PBEsol run on AlSb in F-43m, No. 216, in shear on (111) along [-1-12], other stresses relaxed finished: true shear stress (at 21% shear strain) = 5.67 GPa, true shear stress (at 24.5% shear strain) = 6.22 GPa, true shear stress (at 25.8% shear strain) = 6.29 GPa, true shear stress (at 28% shear strain) = 6.15 GPa, true shear stress (at 31.5% shear strain) = 5.19 GPa
PBEsol on r²SCAN+rVV10 geometries run on MFM capacitor at 0 V (ferroelectric: tetragonal P4mm BaTiO₃ (001), both electrodes: Pt (001)), 17 cation planes thick, ending in TiO2, fcc Pt strained to fit the film, abrupt single-domain model, with Nb in place of all the outermost cations at its top interface, polarized toward the top interface (remark: the same calculation in HSE06 missed its lab check; a band edge may be pinned at the Fermi level) finished: electron barrier (interface that the polarization points away from) = 0.29 eV, electron barrier (interface that the polarization points toward) = 0.50 eV, hole barrier (interface that the polarization points away from) = 1.54 eV, hole barrier (interface that the polarization points toward) = 1.33 eV
PBEsol on r²SCAN+rVV10 geometries run on wurtzite Al₀.₇₅Y₀.₂₅N(0001) sandwiched between short-circuited Hf(0001) electrodes, 8 cation planes thick, ordered alloy with zigzag chains of the rarer cation, hcp Hf strained to fit the film, single domain (remark: not checked against measurements; the electrode is strained by up to 5.0%; an interface reacted; a band edge may be pinned at the Fermi level) finished: out-of-plane electric field in the film (negative if it opposes the polarization) = 3.0 MV/cm
rev-vdW-DF2//r²SCAN+rVV10 run on β-Si₃N₄(0001) with 6.0 × 10^14 cm⁻² NH₂ and 6.0 × 10^14 cm⁻² NH, etch step (*N)2(*NH)Si(NH2) + HCl(g) + H2O(g) → (*N)2(*NH)SiCl + H2O(g) + NH3(g) (HCl replacing NH2, with H2O as the proton's relay), 1.50 nm² cell (remark: not checked against measurements) finished: reaction energy (from the separated reactants to the separated products) = -0.43 eV, reaction energy (from the separated reactants to the adsorbed products, before desorption) = -1.14 eV, desorption energy of both gaseous products = 0.71 eV
r²SCAN ΔSCF on r²SCAN+rVV10 geometries run on p(2×2)-O/Ir(111) (0.25 ML, fcc hollow), surface O atom (bonded to H, and to Si of the adsorbate; 2.0 Å above the adsorbate-free surface's top heavy atom) beside reacted SiH3(NEt2) (split into C4H11NSi (on Ir and O), OH (with O from the slab, with no bond to the surface) and H (on Ir)), coverage 0.98 per nm² (remark: its lab check passed, but had no case like this; other products may be lower) finished: core-level O 1s binding energy (from the Fermi level, calibrated to one measured line) = 531.31 eV
BEEF-vdW on rev-vdW-DF2 geometries run on bare tetragonal SrTiO3(001), SrO-ended, ordered monolayer of the thiol C10H5F17S (R-SH → RS* + H*, R = 1H,1H,2H,2H-perfluorodecyl, H* on a surface anion), 3.3 molecules per nm², 1 per cell (remark: this kind of calculation missed its lab check; such changes were mostly too negative) finished: change in work function on coating (the step in the vacuum level, with no band bending) = 4.34 eV
RPBE on rescaled r²SCAN geometries run on PtAl2 in Fm-3m, Ar trapped at a vacancy of Al (remark: not checked against measurements; the lowest interstitial has a host atom off its site, which may take a high barrier to reach; in the undisturbed crystal it would dissolve less, bind to vacancies much more strongly and perhaps move faster) finished: log10 of the vacancies per host atom needed to trap half of the Ar (100 °C) = -13.4, log10 of the vacancies per host atom needed to trap half of the Ar (400 °C) = -7.1, log10 of the vacancies per host atom needed to trap half of the Ar (800 °C) = -4.2
LAK ΔSCF on r²SCAN geometries run on a-In–Ga–Zn–O with cation ratio In:Ga:Zn = 2:1:2, random atom, defect-free (remark: not checked against measurements; a learned potential made the glass) finished: core-level O 1s binding-energy shift (relative to its element's mean in the defect-free film, mean over the 3 sites where it's bonded to 2 In and 2 Ga) = 0.26 eV, core-level O 1s binding-energy shift (relative to its element's mean in the defect-free film, mean over the 5 sites where it's bonded to 2 In, 1 Ga and 1 Zn) = 0.10 eV, core-level O 1s binding-energy shift (relative to its element's mean in the defect-free film, mean over the 8 sites where it's bonded to 2 In and 2 Zn) = -0.10 eV, core-level O 1s binding-energy shift (relative to its element's mean in the defect-free film, mean over the 7 sites where it's bonded to 3 In and 1 Zn) = -0.06 eV, core-level O 1s binding-energy shift (relative to its element's mean in the defect-free film, mean over the 6 sites where it's bonded to 1 In, 1 Ga and 1 Zn) = -0.14 eV, core-level O 1s binding-energy shift (relative to its element's mean in the defect-free film, mean over the 3 sites where it's bonded to 1 In, 1 Ga and 2 Zn) = 0.13 eV
r²SCAN+rVV10//rev-vdW-DF2 run on Cl transfer to the surface (Si₂Cl₆* → SiCl₂SiCl₃* + Cl*) on the Si-terminated CoSi₂(111) slab with a preadsorbed Co layer of 5.4 atoms nm⁻², 1.12 nm² cell (remark: the same calculation in rev-vdW-DF2 missed its lab check on clean surfaces' barriers; may include the slab's own magnetism; the saddle is mainly another motion than the bond's breaking) finished: activation barrier from the adsorbed reactant = 0.08 eV, energy of the transition state relative to the gas-phase reactant = -1.02 eV
BEEF-vdW on rescaled rev-vdW-DF2 geometries run on outward transport of fluorine atoms at the NiAl (100) facet terminated by aluminum, 1.5 F atoms/nm², from its most stable site 2.15 to 4.3 Å deep to that up to 2.15 Å deep (remark: not checked against measurements) finished: overall barrier (without zero-point energy) = 0.13 eV
CCSD(T)//ωB97X-D3(BJ) run on gas-phase ion-pair formation e⁻ + SnH(NMe2) → SnH⁻ + NMe2⁺ (rearranged) + e⁻ (remark: not checked against measurements) finished: thermochemical threshold energy at 0 K = 7.35 eV
r²SCAN with HSE06 band edges run on α-CaF₂, Cr interstitial (Crᵢ) (remark: a lower state may be missing; an unsure finite-size correction) finished: zero phonon line (hole capture at charge +1) = 5.72 eV, relaxation energy (hole capture at charge +1) = 2.21 eV, mean phonon energy (hole capture at charge +1) = 46 meV, lower bound on the Huang Rhys factor (hole capture at charge +1) = 47.9, classical barrier to nonradiative capture (hole capture at charge +1) = 1.39 eV, emission width at 300 K (hole capture at charge +1) = 0.89 eV
LDA run on carbon-doped t-Hf₀.₅Zr₀.₅O₂ (P42/nmc), anion-site dopant fraction 1.56%, compensating oxygen-vacancy fraction 1.56% of O sites, stress-free, one quasi-random Hf16Zr16CO62 cell (remark: not checked against measurements) finished: shortest edge of the pseudocubic cell = 5.027 Å, middle edge of the pseudocubic cell = 5.027 Å, longest edge of the pseudocubic cell = 5.090 Å
r²SCAN+rVV10 on rescaled r²SCAN geometries run on RuTi in Pm-3m, No. 221, C trapped at a vacancy of Ti (remark: not checked against measurements) finished: log10 of the vacancies per host atom needed to trap half of the C (100 °C) = -8.5, log10 of the vacancies per host atom needed to trap half of the C (400 °C) = -5.1, log10 of the vacancies per host atom needed to trap half of the C (800 °C) = -3.6
r²SCAN+rVV10 run on adsorbate-free Al(111), surface Al atom (bonded to 7 Al, and to Cl and Ta of the adsorbate; 0.3 Å above the adsorbate-free surface's top heavy atom) beside intact adsorbed TaCl5, coverage 0.91 per nm² finished: shortest bond length Al-Al = 2.79 Å, longest bond length Al-Al = 3.01 Å, bond length Al-Cl (to the adsorbate) = 2.33 Å, bond length Al-Ta (to the adsorbate) = 3.10 Å
harmonic transition-state theory on r²SCAN+rVV10//rev-vdW-DF2 run on CHCCH(O)CHCCH + O → CHCCHCH(O)CC + OH reaction with all species adsorbed on Rh(100) (remark: the same calculation in rev-vdW-DF2 missed its lab check on barriers) finished: log10 of the forward rate constant in s⁻¹ (200 °C, per site at unit coverages) = -3.3, log10 of the forward rate constant in s⁻¹ (300 °C, per site at unit coverages) = -0.6, log10 of the forward rate constant in s⁻¹ (400 °C, per site at unit coverages) = 1.4, log10 of the backward rate constant in s⁻¹ (300 °C, per site at unit coverages) = 0.9
r2SCAN run on Ru in P6₃/mmc, No. 194, F-H pair (F off-centre on a vacant Ru site and interstitial H), 96-site supercell, 3.98 Å apart, sharing 1 host neighbour, F beside 3 Ru, H beside 6 Ru (remark: not checked against measurements; may include binding to the vacancy beside F; the interaction reaches far, so further shells and periodic images may matter) finished: binding energy (positive if they attract) = -0.083 eV
PBE0-D4//rev-vdW-DF2 run on solid Mo(C4H7)(C5H5)(CO)2 (C4H7 has SMILES C=C([CH2-])C), molecular crystal, space group P21/c, 4 formula units per primitive cell, hypothetical packing copied from the Cr analogue (remark: the same calculation in rev-vdW-DF2 missed its lab check on differences between like compounds; melting and decomposition are ignored; this method overstates metal-organics' vapor pressures, on average over tenfold) finished: log10 of the vapor pressure in Pa (25 °C) = 0.8, log10 of the vapor pressure in Pa (50 °C) = 2.0, log10 of the vapor pressure in Pa (100 °C) = 3.8, log10 of the vapor pressure in Pa (150 °C) = 5.2, sublimation temperature at a vapor pressure of 1 Torr = 327 K
RPBE run on ZnO in P6₃mc, No. 186, wurtzite structure, in biaxial tension in (10-10), equal strains in the plane, free along its normal finished: mean in-plane true stress (at 12% biaxial strain) = 16.2 GPa, mean in-plane true stress (at 12.5% biaxial strain) = 16.1 GPa
r²SCAN ΔSCF run on Ge, substitutional As next to substitutional Sb (As_Ge–Sb_Ge), at the measured lattice, charge 0, atom: As with 5 Ge at 2.43 to 3.14 Å, part of the defect (remark: such values missed their lab check; one k-point can split like atoms by about 0.3 eV) finished: core-level As 3d binding-energy shift (relative to As on Ge's site at charge +1) = -1.24 eV, initial-state part of the As 3d shift (relative to As on Ge's site at charge +1) = -1.17 eV, final-state (screening) part of the As 3d shift (relative to As on Ge's site at charge +1) = -0.07 eV
PBEsol + non-self-consistent spin-orbit coupling on rescaled r²SCAN geometries run on TaC in Fm-3m, No. 225, free-standing 2.9 nm thick (100) film, 13 atomic layers, 300 K, current along [011] (remark: not checked against measurements) finished: ballistic conductance per width (Fermi level shifted by -0.2 eV) = 34.2 G₀/nm, ballistic conductance per width (Fermi level shifted by -0.1 eV) = 35.6 G₀/nm, ballistic conductance per width (Fermi level shifted by +0.1 eV) = 39.8 G₀/nm, ballistic conductance per width (Fermi level shifted by +0.2 eV) = 41.1 G₀/nm
r2SCAN run on diamond cubic Si in Fd-3m, B on Si's site next to interstitial Fe, charge +1, Cs but nearly C3v symmetry, local vibrational mode: the 2nd highest of 2 finished: isotope shift of the harmonic wavenumber (¹⁰B in place of ¹¹B at the defect's B) = 19.1 cm-1, isotope shift of the harmonic wavenumber (³⁰Si in place of ²⁸Si at a Si 2.12 Å from the defect's B) = -2.6 cm-1
rev-vdW-DF2//r²SCAN+rVV10 run on low-cristobalite SiO₂(101) carrying 4.9 single (Q³) SiOH groups per 100 Å², reaction Mg-O-H* + LaCp3 → Mg-O-La(C5H5)2* + CpH (next cycle's ligand exchange; following O-H* + MgCp2 → O-Mg(C5H5)* + CpH and then O-Mg(C5H5)* + H2O → O-Mg(OH)* + CpH; the grafted Mg is bonded to two O and one OH of the surface), 1.63 nm² cell (remark: r2SCAN+rVV10 missed its lab check on barriers; the reference surface relaxed to a lower form; the starting fragment isn't quite the equation's) finished: activation barrier (from the adsorbed state) = 0.39 eV, transition-state energy (relative to the separated reactants) = -0.83 eV, reverse barrier (from the adsorbed products) = 0.50 eV, overall barrier (largest rise from any state to a later one, desorption included) = 0.39 eV
r²SCAN+rVV10 run on hydroxylated hexagonal La₂O₃(0001) at a coverage of 10.0 OH per nm², gain peak (mostly the O-H stretch of weakly hydrogen-bonded OH bonded to three La) in the infrared difference spectrum (after less before, reacting groups only, field normal to the surface, 20 cm-1 line width) of the step O-HfCl3* + H2O → O-HfCl2(OH)* + HCl (earlier: HfCl4 binds at O-H and loses Cl as HCl), 1.2 nm² cell (remark: such values missed their lab check in r2SCAN+rVV10; one of several forms of this termination; the product may have lower forms) finished: harmonic wavenumber = 3656 cm-1
PBEsol run on diffusion of the interstitial F in bulk C54 TiSi2 (remark: the same calculation in r2SCAN missed its lab check; some host atoms leave their sites in the lowest form) finished: migration barrier = 0.29 eV
PBEsol run on polar orthorhombic Pca21 phase of Hf₀.₅Zr₀.₅O₂ with sulfur on 1.56% of the anion sites, stress-free, one quasi-random Hf16Zr16O63S cell, uniform polarization reversal with the polar and spacer layers swapping roles (remark: the same calculation in r2SCAN+rVV10 missed its lab check; another path to the same state is lower; real films switch at far lower fields) finished: intrinsic coercive field from the path's steepest slope (forward) = 13.3 MV/cm, intrinsic coercive field from the path's steepest slope (backward) = 11.6 MV/cm
r²SCAN ΔSCF on r²SCAN+rVV10 geometries run on bare Co(0001), surface Co atom (bonded to H and 9 Co; level with the adsorbate-free surface's top heavy atom; one of 3 alike) beside the adsorbed product of the step SiHMe3 → SiMe3* + H*, coverage 1.19 per nm² (remark: its lab check passed, but had no case like this; the product may have lower forms; about the mean of a spin-split line) finished: core-level Co 2p3/2 binding-energy shift (relative to the substrate's own line) = -0.08 eV, initial-state part of the Co 2p3/2 shift (relative to the substrate's own line) = -0.11 eV, final-state (screening) part of the Co 2p3/2 shift (relative to the substrate's own line) = 0.03 eV
DD-PBE0 on HSE06 geometries run on ferroelectric orthorhombic HfO₂, C at the O position next to Mg at the Hf position (C_O–Mg_Hf), charge +1, spin 1/2, on the O site with 3 Hf at a mean 2.10 Å, about C1 symmetry, nucleus: Mg with 6 O at 1.96 to 2.34 Å and 1 C at 2.22 Å, part of the defect, 2.22 Å from the atom with the most spin (remark: the electron may be partly the host's own; the isotropic part lacks core polarization) finished: isotropic ²⁵Mg hyperfine coupling a = 0.32 MHz, axial ²⁵Mg hyperfine coupling b (A∥ = a + 2b) = -0.73 MHz
r2SCAN run on AlN, Ta at the Al position (Ta_Al), charge +1, 1 unpaired electron (remark: the force constants are rough) finished: stretching force constant between Ta and N (the 2 nearest N) = 12.5 eV/Å², stretching force constant between Ta and N (the 3rd nearest N) = 14.8 eV/Å², stretching force constant between Ta and N (the 4th nearest N) = 10.9 eV/Å²
r2SCAN run on Cu_i near the a-HfO₂/a-In₃GaZn₂O₈ interface, 0.5 Å into the amorphous In3GaZn2O8 from interface 2, bonded to 4 O + 1 Zn at charge +3, bonded to 2 O + 1 Zn at charge +1, Fermi level at the VBM of amorphous In3GaZn2O8, against fcc Cu (remark: one site in one model; includes a wider rearrangement of the stack; not checked against measurements) finished: formation energy (charge +2) = -1.82 eV, formation energy (charge +1) = -0.43 eV
LAK on r²SCAN geometries run on amorphous In-Ga oxide (In:Ga = 1:1), O atom (bonded to 1 In and 2 Ga; 2.90 Å from the defect) at an O vacancy with one H 3.4 Å away (charge -1; as H on metal; the missing O was bonded to 3 In and 1 Ga; the metals nearest to the vacant site are In at 1.5 Å, In at 2.0 Å, Ga at 2.2 Å, In at 3.3 Å and Ga at 3.6 Å) (remark: such values missed their lab check; a learned potential made the glass; metals trap two of the electrons, and in HSE06 such forms are almost never as stable as charge +1) finished: quadrupole coupling C_Q of ¹⁷O = 4.53 MHz
HSE06 run on As substituting for Ga near the interface of Al₂O₃ with the cation-terminated In₀.₅Ga₀.₅As(001) surface, 0.6 Å into the In0.5Ga0.5As from interface 1, the upper cation-terminated (001) face of In0.5Ga0.5As against Al2O3 (remark: one site in one model; shallow levels aren't counted) finished: stable charge with the Fermi level at the VBM of In0.5Ga0.5As = 2 e, stable charge with the Fermi level at the CBM of In0.5Ga0.5As = 0.00 e